First-principles data

bixbyite indium sesquioxide (Ia-3, #206), F_i–Ge_In center, charge +1, spin 1/2, on the In site with 6 O at a mean 2.18 Å, about C1 symmetry, nucleus: In with 6 O at 2.12 to 2.28 Å, 3.55 Å from the atom with the most spin | DD-PBE0 on HSE06 geometries (remark: a lower, rearranged state exists) | indium-115 quadrupole coupling constant eQV_zz/h: 144 MHz | Voronoi spin population of the atom: -0.001 electrons